Computed values

1. a free-standing (001) film of 6 cation layers cut from antipolar orthorhombic (Pbca) Hf0.5Zr0.5O2, indexed on a 10.0 × 5.2 × 5.1 Å cell, Hf and Zr in alternate planes, with 2 × (O replaced by 2 F) on each face per 53 Å² cell: one-shot HSE06 on r²SCAN+rVV10 orbitals and geometries (remark: this method missed its lab check; the k-mesh can miss a band edge) ionisation energy (from the bulk band edge, mean of both faces) 9.23 eV